| formula | space group | system | functional | remark | result | observed |
|---|---|---|---|---|---|---|
| Pt5SbSe3 | Pc | - | DFT (r2SCAN) | - | formation energy from the elements -0.35 eV atom⁻¹ | - |
| GaAl3N4 | P3m1 | - | hybrid DFT (HSE06) | - | net magnetization 0.00 μB per atom | - |
| Nb2FeCoSnSb | R3m | - | r²SCAN+rVV10 | - | incompressibility 178 GPa | - |
| AuScS2 | Pnma | - | r²SCANh | - | εs 15.3 | - |
| Cd2AsBr | I-42d | - | r²SCAN+rVV10 | - | formation energy from the elements -0.44 eV atom⁻¹ | - |
| cubic Li3Bi | - | temperature: 300, bands: hse06, carriers: electrons, doping: 19 | AMSET without the carriers' screening of phonons (r²SCAN's bands fitted to HSE06's, with spin-orbit coupling) | - | Seebeck coefficient calculated with AMSET at 300 K and an electron concentration of 10¹⁹ cm⁻³ -237 uV/K; maximum n-type power factor at 300 K (AMSET) 9.9 μW/(cm K²); maximum n-type power factor along the best axis at 300 K (AMSET) 9.9 μW/(cm K²); n-type power factor anisotropy at 300 K (AMSET, best-axis peak over worst-axis value at the same doping) 1.0; peak n-type ZT at 300 K with an assumed lattice thermal conductivity 0.23 | - |
| ThNpO4 | P4/mmm | - | r²SCAN+U | - | formation energy from the elements -3.96 eV atom⁻¹ | - |
| Ba3ScSb3 | C2/m | temperature: 300 | Boltzmann equation in PET-MAD, on a structure that the potential relaxed and DFT didn't | - | isotropic average of the lattice thermal conductivity κl at 300 K from MLP-based BTE calculations 0.61 W/(m K); phonon thermal conductivity in the direction of highest conductivity at 300 K from Boltzmann transport calculations with an ML potential 0.71 W/(m K); phonon thermal conductivity κph in the direction where it is lowest, from the Boltzmann equation with an ML potential at 300 K 0.48 W/(m K); κL,max/κL,min at 300 K (MLIP, BTE) 1.48; isotropic average of κl at 300 K in the absence of isotopic disorder (MLFF-based Boltzmann transport calculation) 0.61 W/(m K); mode-averaged relative phonon linewidth ⟨Γ/ω⟩ (MLFF + BTE, 300 K) 3.13 % | - |
| Mg4P6ON12 | I-43m | (100) facet | DFT (r2SCAN) | may be polar | surface energy 2.34 J m⁻² | - |
| GaMo4O6 | P4/mbm | - | DFT (r2SCAN) | - | crystal density 7.02 g/cm3; formation energy ΔEcp relative to the most competing phases 89 meV per atom; cohesive energy per atom 5.55 eV atom⁻¹; DOS at the Fermi level 0.31 per eV per atom | - |
| TlInSe2 | I4/mcm | - | HSE06+D3 | - | calculated minimum direct band gap 0.93 eV; crystal density 7.46 g/cm3; formation energy ΔEcp relative to the most competing phases -48 meV per atom | smallest direct gap = 1.36 eV (TlSe type, single crystal, forbidden direct transition, extrapolated to zero pressure, optical absorption), density = 7.18 g/cm³ (tetragonal, single crystal, 293 K) |
| GeSe | P2_1/m | carriers: electrons | hybrid DFT (HSE06) | - | me* (HSE06, lightest direction) 0.08 m_0; HSE06 electron effective mass along the heaviest direction 1.67 m_0; assured HSE06 electron DOS effective mass 0.23 m_0; electron complexity factor (HSE06) 2; assured Nv*K* for electrons (HSE06) 2; minimum vertical separation between the two lowest conduction bands near the CBM (HSE06) 0.00 eV | - |
| Zn2GaAl | R3m | - | r²SCAN+rVV10, from the Fermi surface | - | ⟨ħω_p⟩ 9.95 eV | - |
| HgCd3As2Br2 | P2/m | - | r²SCAN+rVV10 | - | calculated E_gap 1.11 eV | - |
| InGe3Te | P3m1 | - | hybrid DFT (HSE06) | - | calculated minimum direct band gap 0.19 eV; calculated fundamental gap including spin–orbit effects 0.00 eV | - |
| CaBi2O4 | C2/c | - | r²SCANh | - | calculated E_gap 3.72 eV | - |